Simulation summary

S substituting for Rh at the Σ5 (310)[001] symmetric tilt grain boundary in CsCl-type RhAl, one solute atom per 0.84 nm²
functional: PBEsol
remark: not checked against measurements
solute segregation energy to the energetically preferred site from a substitutional site in bulk RhAl (negative if bound): -2.01 eV